Computed values

Task: estimate the r²SCAN+rVV10 result for a gain peak (mostly the symmetric Ge-H stretch of GeH3 bonded to Ge) in the infrared difference spectrum (after less before, reacting groups only, field normal to the surface, 20 cm-1 line width) of the step GeH4(g) → GeH3* + H* (at neighbouring atoms of two dimers in one row (bare Ge and bare Ge)) on pristine Si(001)(2×1) (cell area 2.4 nm²) (remark: not checked against measurements; the product may have lower forms).
Answer: gain in integrated IR intensity per cell, taken as that of one line of matching height 25 km/mol